When S-site P (site 1 of 3) in Zr2S3Te (space group No. 156) (under +3% of biaxial strain in the (0001) plane (on the ordered crystal's own axes), 16.7% P) is calculated with SCAN, the DOS near E_F (about ±0.4 eV) is 0.454 states/eV per atom. We ran PBEsol on Zn substituting for Al (next to 8 Al and 4 W) in W2PtAl5 (space group P4/mmm) (1 in 20) (remark: doubtful: the average over energy may be far from the value at the Fermi level itself, and can even change the other way) and found that its DOS near E_F (about ±0.4 eV) is 0.515 states/eV per atom. When the neutral Mg self-interstitial in NbMg14Ca (space group No. 187) (48-atom cell) is calculated with PBE, the DOS near E_F (about ±0.4 eV) is 0.512 states/eV per atom. When a neutral Mo vacancy in MoSi3C4 (space group P3m1) (32-atom cell) is calculated with rev-vdW-DF2 (remark: doubtful: the average over energy may be far from the value at the Fermi level itself, and can even change the other way), the DOS near E_F (about ±0.4 eV) is 0.228 states/eV per atom. We ran PBE on L10 NiCu (space group P4/mmm) (remark: doubtful) and found that its DOS near E_F (about ±0.4 eV) is 1.099 states/eV per atom. When NbSnS3Se (space group P3m1) is calculated with LDA, the DOS near E_F (about ±0.4 eV) is 0.384 states/eV per atom. We ran PBE on a neutral Si vacancy (next to 3 Ge and 1 Sn) in SnGeSi (space group No. 156) (24-atom cell) and found that its DOS near E_F (about ±0.4 eV) is 0.162 states/eV per atom. We ran PBE on a neutral Rb vacancy in CaLi2RbSe4 (space group No. 8) (32-atom cell) (remark: doubtful) and found that its DOS near E_F (about ±0.4 eV) is 0.286 states/eV per atom.